DFT results

Within r2SCAN shifted to the HSE06 gap, Ag5NaCl6 [C2/m, monoclinic] is found to have a direct optical absorption onset E_onset at 1 μm⁻¹ of 4.35 eV, a calculated absorption edge offset above E_g of 1.58 eV, a direct optical absorption onset E_onset at 10 μm⁻¹ of 4.77 eV, a direct contribution to the absorption coefficient at 589 nm of 0.00 per μm and a theoretical maximum power conversion efficiency of a 0.5 μm thick solar cell from direct absorption of 0.2 %.
Within r2SCAN+rVV10 shifted to the HSE06 gap, C18H13NO [C2/c] is found to have a direct optical absorption onset E_onset at 1 μm⁻¹ of 3.38 eV, a calculated absorption edge offset above E_g of 0.06 eV, a direct optical absorption onset E_onset at 10 μm⁻¹ of 3.73 eV, a direct contribution to the absorption coefficient at 589 nm of 0.00 per μm and a theoretical maximum power conversion efficiency of a 0.5 μm thick solar cell from direct absorption of 1.8 %.
Within r2SCAN shifted to the HSE06 gap, Ca7H12Br2 [P-6, hexagonal] is found to have a direct optical absorption onset E_onset at 1 μm⁻¹ of 4.92 eV, a calculated absorption edge offset above E_g of 0.26 eV, a direct optical absorption onset E_onset at 10 μm⁻¹ of 5.11 eV, a direct contribution to the absorption coefficient at 589 nm of 0.00 per μm and a theoretical maximum power conversion efficiency of a 0.5 μm thick solar cell from direct absorption of 0.0 %.
LiGeNbO5 [Pnma] was studied in r2SCAN shifted to the HSE06 gap, where its direct optical absorption onset E_onset at 1 μm⁻¹ equals 5.52 eV, its calculated absorption edge offset above E_g equals 0.26 eV, its direct optical absorption onset E_onset at 10 μm⁻¹ equals 5.81 eV, its direct contribution to the absorption coefficient at 589 nm equals 0.00 per μm and its theoretical maximum power conversion efficiency of a 0.5 μm thick solar cell from direct absorption equals 0.0 %.
Within r2SCAN shifted to the HSE06 gap, BaAl4O7 [Pnma] is found to have a direct optical absorption onset E_onset at 1 μm⁻¹ of 6.55 eV, a calculated absorption edge offset above E_g of 0.52 eV, a direct optical absorption onset E_onset at 10 μm⁻¹ of 7.36 eV, a direct contribution to the absorption coefficient at 589 nm of 0.00 per μm and a theoretical maximum power conversion efficiency of a 0.5 μm thick solar cell from direct absorption of 0.0 %.
CaPbC2O6 [R-3, rhombohedral] was studied in r2SCAN shifted to the HSE06 gap with spin–orbit coupling, where its direct optical absorption onset E_onset at 1 μm⁻¹ equals 5.19 eV, its calculated absorption edge offset above E_g equals 0.15 eV, its direct optical absorption onset E_onset at 10 μm⁻¹ equals 5.19 eV, its direct contribution to the absorption coefficient at 589 nm equals 0.00 per μm and its theoretical maximum power conversion efficiency of a 0.5 μm thick solar cell from direct absorption equals 0.0 %.
Within r2SCAN+rVV10 shifted to the HSE06 gap, C22H30CoN12O8 [P-1, triclinic] is found to have a direct optical absorption onset E_onset at 1 μm⁻¹ of 4.80 eV, a calculated absorption edge offset above E_g of 0.63 eV, a direct optical absorption onset E_onset at 10 μm⁻¹ of 6.03 eV, a direct contribution to the absorption coefficient at 589 nm of 0.00 per μm and a theoretical maximum power conversion efficiency of a 0.5 μm thick solar cell from direct absorption of 0.0 %.
CaEu(CN2)Cl2 [Cm] was studied in r2SCAN shifted to the HSE06 gap, where its direct optical absorption onset E_onset at 1 μm⁻¹ equals 3.47 eV, its calculated absorption edge offset above E_g equals 0.08 eV, its direct optical absorption onset E_onset at 10 μm⁻¹ equals 3.56 eV, its direct contribution to the absorption coefficient at 589 nm equals 0.00 per μm and its theoretical maximum power conversion efficiency of a 0.5 μm thick solar cell from direct absorption equals 1.4 %.
Within r2SCAN shifted to the HSE06 gap, CsOH·2H2O [Pca2_1, orthorhombic] is found to have a direct optical absorption onset E_onset at 1 μm⁻¹ of 6.66 eV, a calculated absorption edge offset above E_g of 0.23 eV, a direct optical absorption onset E_onset at 10 μm⁻¹ of 7.75 eV, a direct contribution to the absorption coefficient at 589 nm of 0.00 per μm and a theoretical maximum power conversion efficiency of a 0.5 μm thick solar cell from direct absorption of 0.0 %.
Within r2SCAN shifted to the HSE06 gap, Cs5KF6 [C2/m] is found to have a direct optical absorption onset E_onset at 1 μm⁻¹ of 7.64 eV, a calculated absorption edge offset above E_g of 0.32 eV, a direct optical absorption onset E_onset at 10 μm⁻¹ of 8.42 eV, a direct contribution to the absorption coefficient at 589 nm of 0.00 per μm and a theoretical maximum power conversion efficiency of a 0.5 μm thick solar cell from direct absorption of 0.0 %.
Within r2SCAN shifted to the HSE06 gap, LiSbSiO5 [C2/c, monoclinic] is found to have a direct optical absorption onset E_onset at 1 μm⁻¹ of 5.63 eV, a calculated absorption edge offset above E_g of 0.80 eV, a direct optical absorption onset E_onset at 10 μm⁻¹ of 6.46 eV, a direct contribution to the absorption coefficient at 589 nm of 0.00 per μm and a theoretical maximum power conversion efficiency of a 0.5 μm thick solar cell from direct absorption of 0.0 %.
Within r2SCAN+rVV10 shifted to the HSE06 gap, FrCl3 [Pnma, orthorhombic] is found to have a direct optical absorption onset E_onset at 1 μm⁻¹ of 3.92 eV, a calculated absorption edge offset above E_g of 0.10 eV, a direct optical absorption onset E_onset at 10 μm⁻¹ of 4.65 eV, a direct contribution to the absorption coefficient at 589 nm of 0.00 per μm and a theoretical maximum power conversion efficiency of a 0.5 μm thick solar cell from direct absorption of 0.1 %.
PbNa3CsO4 [P-1, triclinic] was studied in r2SCAN shifted to the HSE06 gap, where its direct optical absorption onset E_onset at 1 μm⁻¹ equals 3.05 eV, its calculated absorption edge offset above E_g equals 0.02 eV, its direct optical absorption onset E_onset at 10 μm⁻¹ equals 3.44 eV, its direct contribution to the absorption coefficient at 589 nm equals 0.00 per μm and its theoretical maximum power conversion efficiency of a 0.5 μm thick solar cell from direct absorption equals 4.0 %.
Within r2SCAN shifted to the HSE06 gap, Ba5Al3F19 [I4/m] is found to have a direct optical absorption onset E_onset at 1 μm⁻¹ of 9.40 eV, a calculated absorption edge offset above E_g of 0.13 eV, a direct optical absorption onset E_onset at 10 μm⁻¹ of 10.42 eV, a direct contribution to the absorption coefficient at 589 nm of 0.00 per μm and a theoretical maximum power conversion efficiency of a 0.5 μm thick solar cell from direct absorption of 0.0 %.
AgCsC2 [P4_2/mmc, tetragonal] was studied in r2SCAN shifted to the HSE06 gap, where its direct optical absorption onset E_onset at 1 μm⁻¹ equals 3.54 eV, its calculated absorption edge offset above E_g equals 0.07 eV, its direct optical absorption onset E_onset at 10 μm⁻¹ equals 3.96 eV, its direct contribution to the absorption coefficient at 589 nm equals 0.00 per μm and its theoretical maximum power conversion efficiency of a 0.5 μm thick solar cell from direct absorption equals 1.1 %.
Within r2SCAN+rVV10 shifted to the HSE06 gap, C12H22Se2Si2 [P-1, triclinic] is found to have a direct optical absorption onset E_onset at 1 μm⁻¹ of 4.64 eV, a calculated absorption edge offset above E_g of 0.13 eV, a direct optical absorption onset E_onset at 10 μm⁻¹ of 5.18 eV, a direct contribution to the absorption coefficient at 589 nm of 0.00 per μm and a theoretical maximum power conversion efficiency of a 0.5 μm thick solar cell from direct absorption of 0.0 %.